Calculations on the ScFe6Ge6 (10-11) surface (P6/mmm) (3.8 Å film) with DFT-r2SCAN (remark: not the ground state) yield a density of states within about 0.2 eV of the Fermi level of 0.631 states/eV per atom, a spin polarisation near the Fermi level of 14.57 % and a largest spin moment on one atom of 3.023 μB. With BLYP, we obtain for the Sc2PdZn6 (110) surface (C2/m) (9.5 Å film) a density of states within about 0.2 eV of the Fermi level of 0.635 states/eV per atom. With DFT-HSE06, we obtain for β-molybdenum monoboride (Cmcm) a density of states within about 0.2 eV of the Fermi level of 0.355 states/eV per atom and a mean Fermi velocity of 7.053 10⁵ m/s. Calculations on V4AuAsN2 (P-6m2) with WC yield a density of states within about 0.2 eV of the Fermi level of 0.774 states/eV per atom. Calculations on the Hf6MoAl (100) surface (I4/mmm) (6.8 Å film) with DFT-r2SCAN yield a density of states within about 0.2 eV of the Fermi level of 0.933 states/eV per atom. Calculations on the (100) surface of CaMnRhP2 (I-4m2) (3.9 Å film) with DFT-PBEsol yield a density of states within about 0.2 eV of the Fermi level of 0.608 states/eV per atom, a spin polarisation near the Fermi level of -27.55 % and a largest spin moment on one atom of 3.240 μB. With DFT-HSE06, we obtain for the CaAgGa4 (110) surface (C2/m) (10.2 Å film) a density of states within about 0.2 eV of the Fermi level of 0.305 states/eV per atom. With DFT-PBEsol, we obtain for the LaNiRuGe2 (100) surface (I-4m2) (12.2 Å film) a density of states within about 0.2 eV of the Fermi level of 0.508 states/eV per atom.